La-substituted polar orthorhombic HfO$_2$ with La on 6.25% of cation sites and 1.56% of the O sites vacant to compensate it, (001) film at -1% biaxial strain, one quasi-random Hf30La2O63 cell, single domain, axis 1 the long one and 3 along the polarization as counted from fluorite | r2SCAN+rVV10 | clamped-ion term e33^(0) 0.60 C m⁻² | internal-strain term of e33 -1.78 C m⁻² | clamped-ion component C33 of the elastic tensor 445 GPa
Ba$_3$Sn$_2$O$_7$ (Ruddlesden-Popper), stress-free, space group I4/mmm, the ideal Ruddlesden-Popper cell's axes a ≤ b, single domain at 0 K and fixed strain | GGA-PBEsol | static k-value in the a direction 22.2 | static permittivity in the b direction 22.2 | static dielectric tensor component ε$_{cc}$ 15.6
Mo((CH3)3CN)2(N(CH3)2)2 adsorbed on Mo(110) | r2SCAN+rVV10//rev-vdW-DF2 (remark: the same calculation in rev-vdW-DF2 missed its lab check on binding energies) | harmonic-oscillator adsorption free energy at 10 Pa, 200 °C -3.43 eV | harmonic-oscillator adsorption free energy at 10 Pa, 300 °C -3.03 eV | harmonic-oscillator adsorption free energy at 10 Pa, 400 °C -2.63 eV
additional aluminum atom in the amorphous La$_2$O$_3$ matrix, Fermi level at mid-gap | HSE06 on r2SCAN geometries (remark: not checked against measurements; a learned potential made the glass) | q of the most stable charge state 3 e
interstitial H in amorphous InGaZnO4 of low density (5.24 g/cm³), 168-atom sample no. 4 | r²SCAN (remark: a learned potential made the glass; not checked against measurements) | all-O-site mean energy relative to the global minimum found, q = +1 0.84 eV | standard deviation of the O-site energies, all sites, +1 charge state 0.35 eV
gas-phase dissociative ionization e⁻ + SiMe2(NC4H8) → SiMe(NC4H8) + CH3⁺ + 2 e⁻, ligand: pyrrolidino | PBE0-D3(BJ)//ωB97X-D3(BJ) (remark: not checked against measurements) | E$_{th}$ (thermochemical, 0 K) 12.16 eV
a-HfO$_2$ with a surface OH coverage of 6.7 per nm², reaction O-H* + Ru(EtCp)2 → O-Ru(EtCp)* + EtCpH (Ru(EtCp)2 = bis(ethylcyclopentadienyl)ruthenium) at a full inhibitor layer of butanethiol (bound by BuSH + OH* → C4H9S* + H2O; 3.3 per nm²), less one molecule per cell,, 1.19 nm² cell, gas at 10 Pa | transition-state theory on r2SCAN+rVV10 (remark: not checked against measurements; one patch of a glass that a learned potential made; with estimated vibrations) | E$_A$ (Arrhenius) for volatile product desorption at 250 °C 1.57 eV | log10 of the frequency factor for desorption of the gaseous product in s⁻¹ at 250 °C 18.7 | log10 of the desorption rate constant of the gaseous product in s⁻¹ at 250 °C 3.6
polar dissociation of an isolated TeHBr molecule to TeH⁺ and Br⁻ by electron impact | ωB97M-V//ωB97X-D3(BJ) (remark: not checked against measurements) | E$_{th}$ (thermochemical, 0 K) 7.77 eV